DFT results

HSE06 at r2SCAN's lattice gives boron on the aluminum site neighboring hafnium on the aluminum site (BAl–HfAl) in AlN (defect charge +1, C1 point symmetry) a mean distance from B to 4 N neighbours (for the defect's B) of 1.664 Å.